Computed values

TASK predicts that interstitial O near the interface of amorphous Al2O3 on amorphous InGa3Zn2O8 (1.6 Å into the amorphous InGa3Zn2O8 from interface 2, bonded to 1 O at charge +2, bonded to 2 Ga + 1 Zn at charge -2) (remark: one site in one model; a metastable level in HSE06; the glass itself may hold the carrier; includes a wider rearrangement of the stack; the same calculation in HSE06 missed its lab check) has a trap energy ET − EV for the -1/-2 transition, with respect to the a-InGa₃Zn₂O₈ valence band of 0.50 eV.